Simulation summary

According to r2SCAN meta-GGA, a Ru<sub>2</sub>GeSi(001) slab in P2<sub>1</sub> (4.8 Å film) has a mean distance to the nearest neighbour of 2.430 Å, a distance between the film's outermost nuclei of 3.689 Å and a shortest distance between two atoms of 2.365 Å.